{"formula": "orthorhombic Pt₂Ta", "sg": "Immm", "xc": "PBEsol+SOC", "DOS within ~0.2 eV of EF [states/eV per atom]": 0.536, "mean magnitude of the group velocity on the Fermi surface [10⁵ m/s]": 5.724}
{"formula": "MgCdSSe", "sg": "R3m", "xc": "PBEsol", "V/N [A^3/atom]": 25.3}
{"formula": "tetragonal MgO₂Sr", "sg": "P4/nmm", "xc": "PBEsol", "εs": 23.0}
{"formula": "Zr4C3N", "sg": "P4/mmm", "xc": "PET-MAD-S 1.6 (machine-learned potential)", "ΔHf [eV/atom]": -1.32}
{"formula": "rhombohedral ordered CdS₀.₆Se₀.₂Te₀.₂", "sg": "R3m", "xc": "PBEsol", "modulus of rigidity (Hill average) [GPa]": 15.49, "VRH Young's modulus [GPa]": 42.40, "elastic stiffness c11 [GPa]": 75.68, "elastic stiffness c12 [GPa]": 45.58, "elastic stiffness c13 [GPa]": 38.50, "elastic stiffness c33 [GPa]": 86.05}
{"formula": "monoclinic ordered Mg₀.₂Cd₀.₈Se₀.₆S₀.₄", "sg": "C2", "xc": "PET-OMAD-S+D3(BJ) (machine-learned potential)", "modulus of rigidity (Hill average) [GPa]": 13.89, "VRH Young's modulus [GPa]": 38.57, "maximum zone-centre vibrational frequency of the computational cell [cm⁻¹]": 357.4, "energy of mixing ΔE_mix (reference states: MgCd₄S₅ and MgCd₄Se₅, both in space group I4̄) [meV atom⁻¹]": -0.59, "Hill-averaged Poisson ratio": 0.389, "polycrystalline longitudinal sound velocity [km/s]": 3.884}
{"formula": "trigonal Ga₃Ge₃S₂Sb₃Se", "sg": "P31m", "case": "[112̄0] axis strained uniaxially by -1%", "xc": "r2SCAN+D3(BJ)", "V/N [A^3/atom]": 26.2}
{"formula": "rhombohedral Au₃KNa₂PSb", "sg": "R3m", "xc": "PET-OMAD-S (machine-learned potential)", "V/N [A^3/atom]": 24.2}